As measured, K2Au2SnS4 (P-1) has a band gap of 2.78 eV. At the r2SCAN level, K2Au2SnS4 in P-1 shows a r2SCAN gap without the coupling of 2.04 eV.

At the r2SCAN level, tetragonal As2O5 in P41212 shows a r2SCAN gap without the coupling of 2.44 eV.

According to r2SCAN, monoclinic AgInZrTe3 (silver indium zirconium telluride) in P21/m has a r2SCAN gap without the coupling of 0.08 eV.

According to r2SCAN, tetragonal CsGe (cesium germanide) in I41/acd has a r2SCAN gap without the coupling of 1.23 eV.

At the r2SCAN level, orthorhombic Al4La4O15SrTi in Pmma shows a r2SCAN gap without the coupling of 2.65 eV.

According to r2SCAN, LiMoO2(AsO4) in Pna21 has a r2SCAN gap without the coupling of 2.88 eV.

At the r2SCAN level, triclinic C10H8ClN3O2Zn in P-1 shows a r2SCAN gap without the coupling of 3.05 eV.

According to r2SCAN, rhombohedral MgGa2HfO6 (magnesium gallium hafnium oxide) in R3 has a r2SCAN gap without the coupling of 4.40 eV.

According to r2SCAN, triclinic AgP2S6Sb in P-1 has a r2SCAN gap without the coupling of 1.37 eV.

At the r2SCAN level, monoclinic AsIn3Te3 in Cm shows a r2SCAN gap without the coupling of 0.13 eV.

At the r2SCAN level, tetragonal Ca2H2Te in I4/mmm shows a r2SCAN gap without the coupling of 1.62 eV.

According to r2SCAN, tetragonal Cl5Cs3I2Sr2 in I4/mmm has a r2SCAN gap without the coupling of 4.88 eV.

According to r2SCAN, rhombohedral FrKI2 (francium potassium iodide) in R-3m has a r2SCAN gap without the coupling of 4.25 eV.

According to r2SCAN, monoclinic LiMgBeH5 (lithium magnesium beryllium hydride) in C2/c has a r2SCAN gap without the coupling of 4.36 eV.

According to r2SCAN, trigonal NaTlCeCl6 (sodium thallium cerium chloride) in P-31c has a r2SCAN gap without the coupling of 0.97 eV.

According to r2SCAN, triclinic C16H38Br2N2O2 in P-1 has a r2SCAN gap without the coupling of 5.66 eV.

According to r2SCAN, triclinic C16H28N6O18P4Zn2 in P-1 has a r2SCAN gap without the coupling of 4.06 eV.

According to r2SCAN, monoclinic AsIO5 in Cc has a r2SCAN gap without the coupling of 3.05 eV.

At the r2SCAN level, tetragonal AcBaBrO2 in I4mm shows a r2SCAN gap without the coupling of 3.57 eV.

According to r2SCAN, orthorhombic C5H6NO3P in Pna21 has a r2SCAN gap without the coupling of 3.54 eV.

According to r2SCAN, trigonal Cl6CsNaTe in P312 has a r2SCAN gap without the coupling of 3.40 eV.

According to r2SCAN, monoclinic GeNa4P4Sr2 in Cc has a r2SCAN gap without the coupling of 0.96 eV.

At the r2SCAN level, orthorhombic NaLi2GaSb2 (sodium lithium gallium antimonide) in Pmc21 shows a r2SCAN gap without the coupling of 0.19 eV.

According to r2SCAN, monoclinic AuO8RbSe2 in C2/m has a r2SCAN gap without the coupling of 1.88 eV.

According to r2SCAN, tetragonal Rb2AgBiCl6 (rubidium silver bismuth chloride) in I4/m has a r2SCAN gap without the coupling of 2.50 eV.

According to r2SCAN, C16H16ClN3O4 in P-1 has a r2SCAN gap without the coupling of 3.52 eV.

At the r2SCAN level, Tutton's salt Cs2Mg(SO4)2·6H2O shows a r2SCAN gap without the coupling of 5.78 eV.

At the r2SCAN level, SrHAsO4·H2O in Pbca shows a r2SCAN gap without the coupling of 4.94 eV.

According to r2SCAN, monoclinic ordered BeBr1.5Cl0.5 in Cm has a r2SCAN gap without the coupling of 6.11 eV.

According to r2SCAN, triclinic O10Te2V2Zn in P-1 has a r2SCAN gap without the coupling of 2.17 eV.

According to r2SCAN, rhombohedral Rb4MgAs2 (rubidium magnesium arsenide) in R-3m has a r2SCAN gap without the coupling of 0.66 eV.

According to r2SCAN, triclinic C13H16N2O6S in P1 has a r2SCAN gap without the coupling of 2.46 eV.